With PBEsol on HSE06 geometries, we obtain for Mg on Si's site next to Si on C's site in 4H-SiC (space group P63mc) (4H polytype, charge +3, spin 1/2, on the quasi-cubic site of C and the quasi-cubic site of Si, about Cs symmetry) a total spin population on the C atoms of 0.30 electrons, a total spin population on the Mg atoms of 0.12 electrons and a total spin population on the Si atoms of 0.58 electrons.
With PBEsol on HSE06 geometries, we obtain for a pair made of C substituting for O and Sr substituting for Hf in ordered Hf0.5Zr0.5O2 (space group Pc, #7) (polar orthorhombic phase, alternating Hf/Zr (001) layers, charge state -1, S = 1/2, O site coordinated by 2 Hf and 1 Zr (average distance 2.11 Å), approximately C1 symmetry) a total spin population on the C atoms of 0.64 electrons, a total spin population on the Hf atoms of 0.05 electrons, a total spin population on the O atoms of 0.27 electrons, a total spin population on the Sr atoms of 0.01 electrons and a total spin population on the Zr atoms of 0.03 electrons.
Calculations on substitutional Zr in cubic diamond (carbon) (-1 charge state, electron spin 1/2, approximately tetragonal (D2d) center) with HSE06 hybrid DFT yield a total spin population on the C atoms of 0.51 electrons and a total spin population on the Zr atoms of 0.49 electrons.
Calculations on a pair made of C substituting for O and Nb substituting for Zr in monoclinic zirconium oxide (space group P21/c, #14) (S = 1/2 center of charge -2 and roughly C1 symmetry, on the O site coordinated by 4 Zr at 2.21 Å on average) with HSE06 hybrid DFT yield a total spin population on the C atoms of 0.00 electrons, a total spin population on the Nb atoms of 0.73 electrons, a total spin population on the O atoms of 0.17 electrons and a total spin population on the Zr atoms of 0.10 electrons.
Calculations on a pair made of C substituting for O and a Li interstitial in low quartz (silicon dioxide) (charge state 0, total spin 1/2, approximate point group C1) with r²SCAN on HSE06 geometries yield a total spin population on the C atoms of 0.82 electrons, a total spin population on the Li atoms of 0.00 electrons, a total spin population on the O atoms of 0.15 electrons and a total spin population on the Si atoms of 0.04 electrons.
Calculations on C on O's site next to Fe on Ga's site in β-Ga2O3 (space group C2/m) (charge +1, spin 2, on the Ga site with 6 O at a mean 2.00 Å and the O site with 3 Ga at a mean 1.87 Å, about Cs symmetry) with PBEsol on HSE06 geometries (remark: may be spin-contaminated) yield a total spin population on the C atoms of -0.14 electrons, a total spin population on the Fe atoms of 3.49 electrons, a total spin population on the Ga atoms of 0.06 electrons and a total spin population on the O atoms of 0.59 electrons.
Calculations on C on O's site next to Sc on Hf's site in monoclinic HfO2 (space group P21/c) (charge +1, spin 1, on the O site with 3 Hf at a mean 2.08 Å, about C1 symmetry) with DD-PBE0 on HSE06 geometries (remark: the ground state is unsure) yield a total spin population on the C atoms of 1.21 electrons, a total spin population on the Hf atoms of 0.17 electrons, a total spin population on the O atoms of 0.52 electrons and a total spin population on the Sc atoms of 0.10 electrons.